| compound | symmetry | case | functional | result |
|---|---|---|---|---|
| Ti₃Mo₅ | P4/mmm | lattice fixed to that of Ti₃Co₅ | r²SCAN | calculated band gap 0.00 eV |
| Al₂Ga₂S₅Se | C2 | - | HSE06 | electron effective mass 0.47 electron masses |
| TlSe-type InGaSe2 | I4/mcm | at 2 GPa | r²SCAN | volume 24.6 Å³ per atom |
| GeV₂C₂Sn | I4̄m2 | - | LDA | magnetic moment 0.54 μB per atom |
| C₇H₃ClN₂O₂ | P1̄ | - | r2SCAN+D3(BJ)-ATM | calculated smallest direct gap 2.943 eV |
| La₂CoNiCu₂Si₄ | P4mm | ε_biax = +3% in the (110) plane | PBEsol | volume 16.6 Å³ per atom |
| YInS₃ | Cmc2₁ | - | rev-vdW-DF2 | onset of strong absorption (10 per μm) 2.774 eV; reflectance at 589 nm 24.90 %; refractive index at 589 nm 2.990; extinction coefficient at 589 nm 0.077; refractive index at 193 nm 2.141; extinction coefficient at 193 nm 1.876 |
| BeCd₂HgS₄ | I4̄2m | - | PET-OMat-S (machine-learned potential) | shear modulus (Hill average) 24.81 GPa; Young's modulus (Hill average) 65.47 GPa; elastic constant C11 81.65 GPa; elastic constant C12 49.74 GPa; elastic constant C13 49.92 GPa; elastic constant C33 81.71 GPa |